DFT results

a free-standing (001) film of 6 cation layers cut from θ (C2/m) Al2O3 (indexed on a 11.8 × 2.9 × 5.6 Å cell, 2×1 cell, with 5 H2O taken up on each face per 34 Å² cell) was studied in one-shot HSE06 on r2SCAN+rVV10 orbitals and geometries (remark: not checked against measurements; some molecules are loosely bound and turn easily; sensitive to the arrangement of H; the k-mesh can miss a band edge), where its ionization energy averaged over both surfaces equals 7.29 eV, its electron affinity E_vac − EC (avg. of both sides) equals 0.81 eV and its calculated band gap Eg (counting any surface states) equals 6.47 eV. Within DD-PBE0 + transition-state theory with r2SCAN prefactors, H_O in low-density a-InGaZnO4 (5.53 g/cm³) (mean over sites) (remark: a learned potential made the glass; not checked against measurements) is found to have a common logarithm of the jump frequency in s⁻¹ for the lowest-barrier H migration step among metal cations, charge state +1, at 100 °C of -6.3, a common logarithm of the jump frequency in s⁻¹ for the lowest-barrier H migration step among metal cations, charge state +1, at 250 °C of -0.6 and a common logarithm of the jump frequency in s⁻¹ for the lowest-barrier H migration step among metal cations, charge state +1, at 400 °C of 2.6.